Calculated properties

With r²SCAN, we obtain for a Ga atom (bonded to 4 O; 3.62 Å from the defect) at an O vacancy holding one H (charge +1; as H on metal; the missing O was bonded to 2 In and 2 Ga; nearest metals Ga at 1.8 Å, In at 2.1 Å, Ga at 2.3 Å, In at 2.5 Å and In at 3.6 Å) in a-InGaZnO4 cooled at a rate of 270 × 10¹² K/s (remark: not checked against measurements; a learned potential made the glass; without the cell's charged background, about 0.2 eV higher per unit of positive charge; with the core hole its sign may differ) an initial-state Ga 1s core-level shift (CLS) from the mean Ga binding energy in the defect-free film of 0.65 eV and a defect-induced initial-state shift in the Ga 1s binding energy of the same atom of 0.02 eV.

Calculations on a Ga atom (bonded to 4 O; 2.81 Å from the defect) at an O vacancy holding two H (charge +2; as one H on metal and a hydroxyl; the missing O was bonded to 1 In and 3 Zn; nearest metals Zn at 2.0 Å, Zn at 2.0 Å, In at 2.1 Å, Zn at 2.4 Å and Zn at 3.6 Å) in amorphous In-Ga-Zn oxide (In:Ga:Zn = 1:1:2) with r²SCAN (remark: not checked against measurements; a learned potential made the glass; without the cell's charged background, about 0.2 eV higher per unit of positive charge; with the core hole its sign may differ) yield an initial-state Ga 1s core-level shift (CLS) from the mean Ga binding energy in the defect-free film of 1.10 eV and a defect-induced initial-state shift in the Ga 1s binding energy of the same atom of 0.30 eV.

With r²SCAN, we obtain for a Ga atom (bonded to 4 O; 3.77 Å from the defect) at interstitial H (charge +1; as a hydroxyl; nearest metals Zn at 2.5 Å, Zn at 2.5 Å, In at 2.6 Å, Zn at 2.7 Å and In at 2.7 Å) in amorphous In-Ga-Zn oxide (In:Ga:Zn = 1:1:4) (remark: not checked against measurements; a learned potential made the glass; includes a lasting rearrangement of the glass; without the cell's charged background, about 0.2 eV higher per unit of positive charge; with the core hole its sign may differ) an initial-state Ga 1s core-level shift (CLS) from the mean Ga binding energy in the defect-free film of -0.15 eV and a defect-induced initial-state shift in the Ga 1s binding energy of the same atom of 0.05 eV.

With r²SCAN, we obtain for a Ga atom (bonded to 5 O; 2.67 Å from the defect) at an O vacancy holding two H (charge 0; as two H on metals; the missing O was bonded to 1 In and 3 Ga; nearest metals Ga at 2.1 Å, Ga at 2.1 Å, In at 2.3 Å, Ga at 2.8 Å and In at 3.5 Å) in amorphous InGaO_x (In/Ga = 1/5) (remark: not checked against measurements; a learned potential made the glass; with the core hole its sign may differ) an initial-state Ga 1s core-level shift (CLS) from the mean Ga binding energy in the defect-free film of 0.11 eV and a defect-induced initial-state shift in the Ga 1s binding energy of the same atom of -0.10 eV.